First-principles data

Nb3WMo6 (P21/m) by DFT-HSE06 → theoretical band gap 0.0 eV
Ta2Co (I4/mcm, No. 140) by vdW-DF-cx → density of states within about 0.4 eV of the Fermi level 0.926 states/eV per atom
AgFeS2O8 (C2/m, No. 12) by PBEsol+DMFT (remark: not the ground state) → largest lasting moment of a d shell in the paramagnet 4.746 μB, largest instantaneous moment of a d shell 4.770 μB
Pa3P4 (I-43d, No. 220), arsenic replacing phosphorus, 1 in 16 by DFT-HSE06 → substitution energy 0.4 eV
ZrGeO4 (I41/a), Ag substituting for Ge, 1 in 4 by DFT-HSE06 → theoretical widest gap near the Fermi level 3.059 eV, theoretical gap between filled and empty levels 1.749 eV, net spin moment of the cell 1 μB, largest spin moment on one atom 0.288 μB
Fe5Ni7 (C2/m), (100) surface, 15.8 Å film by DFT-r2SCAN → net magnetic moment 1.6 μB per atom
Pb2SeTe (Pmmn, No. 59), neutral lead antisite on the tellurium site, 32-atom cell by DFT-r2SCAN (remark: doubtful: the moment doesn't fit the electron count, so bands are partly filled on this k-mesh) → net spin moment of the cell 0.750 μB, largest spin moment on one atom 0.236 μB
cubic InP (F-43m, No. 216), (1 1 0) facet, 6.2 Å film by HSE12s → ionization potential 5.6 eV [measured: ionisation energy = 5.69 eV ((110) face, photothreshold)]